Formula & Symmetry & System & Theory & Density of states N(E) averaged over approximately E$_{F}$ ± 0.2 eV [states/eV per atom] \\
\hline
1T-TiTe$_{2}$ & P$\bar{3}$m1, trigonal & 2D form, 1 layer & PBE+D3(BJ) & 0.493 \\
WC-type NbN & P-6m2 & (11-20) surface, 8.8 Å film & rVV10 & 0.553 \\